Computed values

Crystal; Symmetry; Case; Method; Longest distance from Mg to its first shell of neighbours [Å]; Mean transverse strain [%]
monoclinic Mg2PbZnTe4; Pm, monoclinic; uniaxial strain ε = +1% along [100]; r2SCAN; 2.953; -0.211